DFT results

Within DFT-r2SCAN, Ba2CdH6 [Fm-3m] (remark: without LO-TO splitting) is found to have a top optical phonon of 1236 cm-1.
Within DFT-r2SCAN, monoclinic ordered In0.5Ga0.5B2N3 [Cm] (remark: without LO-TO splitting) is found to have a top optical phonon of 1323 cm-1.
rhombohedral Ca2HgO3 [R-3m] was studied in DFT-PBEsol (remark: without LO-TO splitting), where its top optical phonon equals 676 cm-1.
tetragonal NbIrCo2 [P4/mmm] ((110) in-plane biaxial strain of +1.6%, no out-of-plane cell relaxation) was studied in HSEsol (remark: without LO-TO splitting), where its top optical phonon equals 257 cm-1.